Simulation summary

1. S1 Sn3 Te2 (space group P-3m1), +1% [0001] uniaxial strain: DFT-PBEsol (remark: without LO-TO splitting) highest-frequency Γ mode without LO–TO splitting 178 cm⁻¹
2. Ge1 O6 Si2 (space group C2): GW (G0W0 from PBE) computed VBM–CBM gap 7.9 eV
3. Br2 Cl2 Mn1 Zn1 (space group C2/m): DFT-PBE net magnetic moment μ 0.8 μB per atom
4. La1 O4 Ta1 (space group P2/c): DFT-r2SCAN lowest zone-center optical phonon frequency (negative if imaginary) 101.7 cm⁻¹
5. Co7 Fe3 (space group Amm2), (001) plane strained biaxially by +2%, remaining dimensions unchanged: EAM (force field) strain energy per atom 10.14 meV per atom, average in-plane normal stress (+ tensile, − compressive) 6.865 GPa
6. O3 Sn1 Zn1 (space group R32), external pressure of 2.5 GPa: DFT-PBEsol (remark: doubtful) εs 14
7. Cr3 K1 O8 (space group C2/m), ferromagnetic: PBE0 computed VBM–CBM gap 3.3 eV
8. Au1 Cu2 In3 (space group P-3m1): PET-OMat-S (machine-learned potential) K0 65 GPa
9. Li2Fe2TeO6 (space group C2/m): PBE+U unit cell dimension a 5.366 angstrom, cell length b 9.379 angstrom, unit-cell parameter c 5.258 angstrom, lattice angle β of the conventional cell 106.5 degrees
10. Zr2CN (space group C2/m): DFT-PBE average volume per atom 13 Å3/atom
11. ordered Sc0.6In0.4N (space group R-3m), (0001) in-plane biaxial strain of -0.75%: MACE-MPA-0+D3(BJ) (machine-learned potential) average volume per atom 12 Å3/atom
12. Al1 Co1 Nb1 Ru1 (space group P4mm), +2% [001] uniaxial strain: DFT-r2SCAN lowest zone-center optical phonon frequency (negative if imaginary) 157.0 cm⁻¹
13. S4 Se2 W3, 2D sheet, +3% uniaxial strain along the shortest lattice vector: PET-OMAD-S (machine-learned potential) strain energy per atom 10.54 meV per atom, uniaxial stress as force per unit width (positive for tension) 3.723 N/m
14. C2 Hf1 Ta1 (space group P4/mmm): DFT-PBE formation enthalpy -0.8 eV atom⁻¹
15. C4 Nb1 Ti3 (space group P-43m), -1% [110] uniaxial strain: GFN1-xTB (tight binding) strain energy per atom 0.303 meV per atom, uniaxial stress (tension positive) -0.882 GPa
16. wurtzite MgTe (space group P63mc), uniaxial [1-100] strain of +3%, laterally clamped: r2SCAN+rVV10 me* 0.19 m₀
17. Co2 Fe1 Mn1 Ni2 Pt2 (space group P4/mmm), (001) in-plane biaxial strain of +2.4%: PET-OMat-S (machine-learned potential) average volume per atom 13 Å3/atom
18. Al3 As1 Bi3 In1 (space group Cm), (001) in-plane biaxial strain of +1.2%: DFT-r2SCAN computed VBM–CBM gap 0.0 eV
19. Bi3 Li1 Se6 Tl2 (space group C2/m), (010) in-plane biaxial strain of +0.75%: DFT-PBE longest Tl–X distance (X = first-shell neighbor) 3.268 angstrom, strain perpendicular to the (010) plane -0.455 %
20. B2 Ga2 N3 P1 (space group Pmm2): rVV10 formation enthalpy 0.0 eV atom⁻¹
21. WSeTe, sheet, +4.8% biaxial strain in its plane: HSE06@PBE computed lowest direct bandgap 1.240 eV
22. CaF2-type NiSi2: RPBE K0 138 GPa
23. Na2TaNbO6 (space group R3): DFT-PBE computed lowest direct bandgap 2.695 eV
24. O8 W3 (space group Cmmm), (001) in-plane biaxial strain of -1.5%: CHGNet 0.3.0 (machine-learned potential) strain energy per atom 10.43 meV per atom, average in-plane normal stress (+ tensile, − compressive) -9.714 GPa